| crystal | system | functional | remark | result |
|---|---|---|---|---|
| hydroxylated (101) face of α-cristobalite SiO<sub>2</sub> with 4.9 OH nm⁻² present as single silanols | band of the antisymmetric Hf-N stretch of N bonded to two C and Hf (mixed with the rock of CH3 bonded to N; symmetric N-C stretch of CH3 bonded to N; one mode per cell) at the reacting site after the step La-O-H* + Hf(NMe2)4 → La-O-Hf(NMe2)3* + HNMe2 (earlier: LaCp3 binds at O-H and loses Cp as CpH, then H2O replaces the grafted group's Cp with OH, releasing CpH (twice)), 1.6 nm² cell | rev-vdW-DF2 | not checked against measurements; other bonds also changed, which the equation doesn't show; the product may have lower forms | IR intensity per cell with the field normal to the surface 0.0 km/mol |
| amorphous HfO<sub>2</sub> bearing 6.7 OH groups per square nanometer | Si atom (bonded to 3 H and N) of intact adsorbed SiH3(NEt2), coverage 0.84 per nm² | PBEsol ΔSCF on r²SCAN+rVV10 geometries | its lab check passed, but had no case like this; one small patch, and a learned potential made the glass | Si 2p3/2 binding energy (referenced to the vacuum level of the adsorbate-free surface, calibrated to one measured line) 105.59 eV |